First-principles data

According to r2SCAN with hybrid band edges, the a-La0.6Si0.4O1.7/GaN insulator-semiconductor interface (remark: a learned potential made the glass) has a hole barrier height of 0.787 eV.